First-principles data

compound; space group; functional; remark; result
Sr2Ti2As2OF2; I4/mmm, No. 139; r2SCAN; -; "abs(C_Q) for Ti 37.8 MHz; frequency of the uppermost Ti NQR line 8.09 MHz; EFG V_zz (As) -4.83 ×10²¹ V/m²; electric field gradient asymmetry η at the arsenic nucleus 0.00; abs(C_Q) for As 36.3 MHz; frequency of the uppermost As NQR line 18.2 MHz"
CsNa2Y2(BO3)(PO4)2; Cmcm; r2SCAN; -; "average QTAIM atomic volume of Cs 37.8 Å3; average QTAIM atomic volume of Na 8.4 Å3; average QTAIM atomic volume of Y 12.3 Å3; average QTAIM atomic volume of B 1.6 Å3; average QTAIM atomic volume of P 2.8 Å3; average QTAIM atomic volume of O 17.1 Å3"
Mg-In-Sn compound Mg2In3Sn4; C2/m, No. 12; r2SCAN; -; ΔE_f 0.0 eV/atom
C16H28Cl6MnN4; P-1; r2SCAN+rVV10 shifted to the HSE06 gap; -; "E_onset (direct absorption, α = 1/μm) 4.76 eV; calculated E_onset − E_g 0.48 eV; E_onset (direct absorption, α = 10/μm) 5.85 eV; α_direct at λ = 589 nm 0.00 per μm; ideal solar cell efficiency for a 0.5 μm thick absorber with direct absorption only 0.0 %"
La-Co compound LaCo13; Fm-3c, No. 226; r2SCAN; -; ΔE_f 0.0 eV/atom
Y-Rh-Pt compound Y5Rh4Pt; P4/mmm, No. 123; r2SCAN; -; "modulus of elasticity in shear 33.2 GPa; Young modulus 91.0 GPa; Poisson's ratio 0.37; mass density 8.65 g/cm^3; incompressibility K 118 GPa; universal anisotropy index A^U 0.17"
Ta-Mo-Mn compound Ta6Mo5Mn; Immm, No. 71; r2SCAN; -; "ħω_p 4.38 eV; rms Fermi velocity ⟨v_F²⟩^(1/2) 4.33 ×10⁵ m/s; bulk resistivity × electron mean free path 12.2 ×10⁻¹⁶ Ω m²; lowest Drude plasma frequency 3.76 eV; maximum plasma frequency 5.28 eV; ρ_0λ along the best axis 8.31 ×10⁻¹⁶ Ω m²"
Hf-Ni-Sn compound Hf2Ni2Sn; P4/mbm, No. 127; r2SCAN; -; "abs(C_Q) for Ni 13.5 MHz; frequency of the uppermost Ni NQR line 6.73 MHz; EFG V_zz (Sn) 9.74 ×10²¹ V/m²; electric field gradient asymmetry η at the tin nucleus 0.00"
lanthanum manganese carbide La2MnC4; Ibam, No. 72; r2SCAN + spin-orbit coupling; -; "MAE per unit volume 0.23 MJ/m³; magnetic anisotropy ΔE 0.15 meV per magnetic atom"
τ-MnAl; P4/mmm, No. 123; r2SCAN; -; "real dielectric function ε_1(633 nm) -0.32; imaginary relative permittivity (2nk) at 633 nm 18"
Ho3Pt2Ga9; Immm; r2SCAN; 4f levels left out; calculated band gap 0.0 eV
Mn-Pd-Sn compound MnPd8Sn2; Immm, No. 71; r2SCAN; -; "shortest Pd–Sn bond length 2.68 Å; shortest Mn–Pd bond length 2.73 Å"